Simulation summary

Calculations on the (11-20) facet of CrMoCN (P3m1) (5.6 Å film) with DFT-PBEsol yield an electronic density of states near the Fermi level (within about 0.2 eV) of 0.819 states/eV per atom.
Calculations on CaPtGeSi2 (I4mm) with DFT (r2SCAN) yield an electronic density of states near the Fermi level (within about 0.2 eV) of 0.258 states/eV per atom.
With hybrid DFT (HSE06), we obtain for the (010) facet of Sc5ZrP6 (C2/m) (16.7 Å film) an electronic density of states near the Fermi level (within about 0.2 eV) of 0.159 states/eV per atom.
With r²SCAN+rVV10, we obtain for the (100) facet of BaRuP (P4/nmm) (6.0 Å film) an electronic density of states near the Fermi level (within about 0.2 eV) of 0.749 states/eV per atom.
Calculations on Pd6CuAs (I4/mmm) with optPBE-vdW yield an electronic density of states near the Fermi level (within about 0.2 eV) of 0.603 states/eV per atom.
Calculations on a (110) film of Ta2NbRu2Cu (about 8 Å thick, with Co for the outermost Ru) with DFT (r2SCAN) yield an electronic density of states near the Fermi level (within about 0.2 eV) of 0.785 states/eV per atom.
Calculations on the (100) facet of RhAl8 (I4/mmm) (12.6 Å film) with DFT-PBEsol yield an electronic density of states near the Fermi level (within about 0.2 eV) of 0.472 states/eV per atom.
With hybrid DFT (HSE06), we obtain for the (10-10) facet of Sc4AgIn2Ga (R-3m) (7.0 Å film) an electronic density of states near the Fermi level (within about 0.2 eV) of 0.464 states/eV per atom.
Calculations on the (110) facet of CaYRh2 (P4/mmm) (9.5 Å film) with DFT (LDA) yield an electronic density of states near the Fermi level (within about 0.2 eV) of 0.665 states/eV per atom.
Calculations on the (100) facet of Ta5Mo4 (I4/mmm) (9.6 Å film) with hybrid DFT (HSE06) yield an electronic density of states near the Fermi level (within about 0.2 eV) of 0.635 states/eV per atom.
With DFT (r2SCAN), we obtain for the (100) facet of BaMgAg (P4/nmm) (11.7 Å film) (remark: doubtful) an electronic density of states near the Fermi level (within about 0.2 eV) of 0.737 states/eV per atom.
Calculations on the (110) facet of Nb2W2Mo (Fmm2) (9.1 Å film) with DFT (r2SCAN) yield an electronic density of states near the Fermi level (within about 0.2 eV) of 0.783 states/eV per atom.
Calculations on the (001) facet of Ru4Ni (Immm) (6.5 Å film) with DFT-PBEsol yield an electronic density of states near the Fermi level (within about 0.2 eV) of 1.230 states/eV per atom.
With r²SCAN+D3(BJ), we obtain for a sheet of ScTeSe4 (C2/m) (3 layers) (remark: doubtful: the cells may differ in a second way, such as a distortion that only some of them made, so their differences needn't come from the stated change) an electronic density of states near the Fermi level (within about 0.2 eV) of 0.284 states/eV per atom.
Calculations on the (110) surface of Y2AgSe (Cmcm) (7.8 Å film) with optPBE-vdW yield an electronic density of states near the Fermi level (within about 0.2 eV) of 0.954 states/eV per atom.
With HSE03, we obtain for the (100) surface of Ba2ScO4 (I4/mmm) (10.3 Å film) an electronic density of states near the Fermi level (within about 0.2 eV) of 0.822 states/eV per atom.
With DFT (r2SCAN), we obtain for the (100) surface of RuCoNiAl (I-4m2) (3.6 Å film) an electronic density of states near the Fermi level (within about 0.2 eV) of 0.926 states/eV per atom, a spin polarization near the Fermi level of -20.13 % and a max. atomic spin moment m_s of 1.840 Bohr magnetons.
Calculations on the (110) facet of Ru3GeSi2 (P4/mmm) (8.3 Å film) with DFT (LDA) yield an electronic density of states near the Fermi level (within about 0.2 eV) of 0.539 states/eV per atom.
With DFT-PBEsol, we obtain for the (100) facet of Tb2Co2Al (Immm) (4.0 Å film) an electronic density of states near the Fermi level (within about 0.2 eV) of 3.417 states/eV per atom, a spin polarization near the Fermi level of -83.70 % and a max. atomic spin moment m_s of 5.834 Bohr magnetons.
With r²SCAN+SOC, we obtain for Au2Ag3Cu2 (Cmmm) an electronic density of states near the Fermi level (within about 0.2 eV) of 0.274 states/eV per atom.
With PBEsol+SOC, we obtain for the (100) facet of CeTeCl (P4/nmm) (6.6 Å film) an electronic density of states near the Fermi level (within about 0.2 eV) of 2.818 states/eV per atom, a max. atomic spin moment m_s of 0.938 Bohr magnetons and a largest orbital moment magnitude on any atom of 1.204 Bohr magnetons.
Calculations on the (100) surface of SrCo2PAs (I4mm) (3.8 Å film) with hybrid DFT (HSE06) yield an electronic density of states near the Fermi level (within about 0.2 eV) of 0.163 states/eV per atom and a max. atomic spin moment m_s of 1.832 Bohr magnetons.
Calculations on a (110) film of YAu2In (about 7 Å thick) with DFT-PBEsol yield an electronic density of states near the Fermi level (within about 0.2 eV) of 0.469 states/eV per atom.
Calculations on a (100) film of Cu8Al (about 8 Å thick ({110} on the underlying cubic axes), with Co for the outermost Cu) with HSEsol yield an electronic density of states near the Fermi level (within about 0.2 eV) of 0.253 states/eV per atom, a spin polarization near the Fermi level of -7.29 % and a max. atomic spin moment m_s of 1.996 Bohr magnetons.
Calculations on a (110) film of Ba2Pt3 (about 7 Å thick) with DFT-PBEsol yield an electronic density of states near the Fermi level (within about 0.2 eV) of 0.491 states/eV per atom.
With hybrid DFT (HSE06), we obtain for the (100) facet of ScRuNiSi2 (I-4m2) (7.7 Å film) an electronic density of states near the Fermi level (within about 0.2 eV) of 0.421 states/eV per atom.
Calculations on the (010) surface of CoSn4 (Ccce) (17.2 Å film) with DFT (LDA) (remark: doubtful) yield an electronic density of states near the Fermi level (within about 0.2 eV) of 0.400 states/eV per atom.
With HSEsol, we obtain for the (101) surface of Ba3Ti2O6 (I4/mmm) (7.8 Å film) an electronic density of states near the Fermi level (within about 0.2 eV) of 0.451 states/eV per atom.
With DFT (r2SCAN), we obtain for the (111) surface of VCr (Fd-3m) (13.3 Å film) an electronic density of states near the Fermi level (within about 0.2 eV) of 0.871 states/eV per atom.
With r²SCAN+SOC, we obtain for the (001) surface of ZrPtGe (Pnma) (15.3 Å film) an electronic density of states near the Fermi level (within about 0.2 eV) of 0.383 states/eV per atom.
With DFT (r2SCAN), we obtain for VWAsP (Pmn21) an electronic density of states near the Fermi level (within about 0.2 eV) of 0.570 states/eV per atom.
With DFT-PBEsol, we obtain for the (101) facet of AuAgIn4 (P4/mmm) (15.1 Å film) an electronic density of states near the Fermi level (within about 0.2 eV) of 0.425 states/eV per atom.